| Crystal | Space group | Case | Functional | Remark | Result |
|---|---|---|---|---|---|
| Ti2MnTe6 | - | sheet | HSE06 | - | density of states within about 0.4 eV of the Fermi level 0.234 states/eV per atom; spin polarisation near the Fermi level 46.54 %; largest spin moment on one atom 4.142 μB |
| Zr5N5O2 | C2/m | neutral nitrogen self-interstitial, cell size N_atoms = 36 | r2SCAN | - | density of states within about 0.4 eV of the Fermi level 0.089 states/eV per atom |
| Na3MoO3F3 | R3 | neutral sodium vacancy (site 3 of 3), cell size N_atoms = 30 | r2SCAN | - | net spin moment of the cell 1 μB; largest spin moment on one atom 0.258 μB |
| Mg3Zn2Sn | P4/mmm | (110) face, thickness t = 7.0 Å | BEEF-vdW | - | work function 4.12 eV |
| Sn4PtS10 | C2/m | - | LDA | - | mean electron mass 0.53 electron masses |
| GeSb4S7 | P-3m1 | germanium-site aluminum, 1 in every 4 substituted | mTASK | - | calculated widest gap near the Fermi level 0.957 eV; calculated gap between filled and empty levels 0.000 eV |
| BaSrMgAs2 | Cmc2_1 | (010) face, thickness t = 17.3 Å | HSE06 | - | calculated smallest direct gap 1.423 eV |
| CaAg2SnS4 | I-42m | - | PBEsol+D3(BJ) | - | calculated widest gap near the Fermi level 0.991 eV; calculated gap between filled and empty levels 0.991 eV |
| Pd12AgSn3 | P4/mmm | neutral Ag-on-Sn antisite (site 1 of 2), 32-atom cell, from the pure elements | PET-OMat-S (machine-learned potential) | - | defect formation energy 2.01 eV |
| Bi3SeS3 | P2_1/m | (010) face, thickness t = 7.7 Å | HSE06 | - | calculated smallest direct gap 0.999 eV |
| Mg3Y2Co2 | Cmmm | - | r2SCAN | doubtful: it includes the strain energy of another functional's geometry | energy of formation -0.06 eV per atom |
| Sc3Ir2Cu | Cmmm | (100) surface, 9.1 Å film | LDA | doubtful: it includes the strain energy of another functional's geometry | surface energy 1.91 J/m² |